{"compound": "ZnInGaO4", "space_group": "R3m", "system": "Hf on In's site", "method": "hybrid DFT (HSE06)", "closest hafnium–oxygen distance, charge state +1 [Å]": 2.10, "off-centre displacement of the Hf atom at charge +1 [Å]": 0.20}
{"compound": "ζ-Nb2O5", "system": "Hf substitutional on Nb", "method": "hybrid DFT (HSE06)", "remark": "this charge state isn't settled", "closest hafnium–oxygen distance, charge state +1 [Å]": 1.95, "off-centre displacement of the Hf atom at charge +1 [Å]": 0.21, "closest hafnium–oxygen distance, charge state -1 [Å]": 1.95, "off-centre displacement of the Hf atom at charge -1 [Å]": 0.04}
{"compound": "anatase O2Ti", "space_group": "I4_1/amd, No. 141", "system": "Hf substitutional on Ti", "method": "DFT (r2SCAN)", "remark": "this charge state isn't settled", "closest hafnium–oxygen distance, charge state +2 [Å]": 1.96, "off-centre displacement of the Hf atom at charge +2 [Å]": 0.06}
{"compound": "O6Pb2TiZr", "space_group": "R3m, No. 160", "system": "Hf substitutional on Ti", "method": "hybrid DFT (HSE06)", "closest hafnium–oxygen distance, charge state 0 [Å]": 2.03, "off-centre displacement of the Hf atom at charge 0 [Å]": 0.07}
{"compound": "bixbyite In2O3", "system": "Hf substitutional on In, Wyckoff 24d, CN = 6 (O), d_avg = 2.19 Å", "method": "DFT (r2SCAN)", "closest hafnium–oxygen distance, charge state +1 [Å]": 2.06, "off-centre displacement of the Hf atom at charge +1 [Å]": 0.01}